{"compound": "infinite-layer SrCuO2", "method": "r²SCAN", "Debye temperature (elastic) [K]": 499.6}
{"compound": "BaCrF6", "space_group": "Fm-3m, No. 225", "system": "120° magnetic spiral", "method": "r²SCAN", "remark": "doubtful: the smearing may have much effect on the result", "energy relative to the ferromagnetically initialized state [meV per Cr atom]": 4.525}
{"compound": "ZnGeH6", "space_group": "R-3", "method": "WC", "enthalpy of formation [eV atom⁻¹]": 0.26}
{"compound": "tantalum diarsenide (TaAs2)", "space_group": "C2/m, No. 12", "method": "SOGGA", "V/N [A^3/atom]": 17.5}